When an O atom (bonded to 2 In and 1 Ga; 3.93 Å from the defect) at interstitial H (charge -1; as H on metal; nearest metals Zn at 1.7 Å, In at 1.9 Å, Zn at 2.7 Å, In at 2.9 Å and Ga at 3.3 Å) in amorphous InGaZnO4 is calculated with HSE06 on r2SCAN geometries (remark: such values missed their lab check; a learned potential made the glass; usually not the lowest form at this charge; includes a lasting rearrangement of the glass), the ¹⁷O QCC (C_Q) is 6.01 MHz.